When Ba3Zn2(BO3)3F [Pnma] is calculated with HSE06, the theoretical least direct gap is 5.27 eV, the theoretical band gap with spin-orbit coupling is 5.27 eV, the density is 4.69 g/cm³ and the energy above competing phases is 12 meV/atom.